Simulation summary

formula & symmetry & case & functional & maximum first-shell bond length around calcium [Å] & perpendicular strain ε$_⊥$ along the (001) normal [%] \\
\hline
BaCa5O6 & C2/m & +1.5% biaxial strain in the (001) plane & HSE06 & 2.540 & -0.868 \\